AlGaS2F2 (space group Pm) / RPA@r2SCAN / energy of mixing from GaSF and AlSF in the P3m1 structure -2.607 meV/atom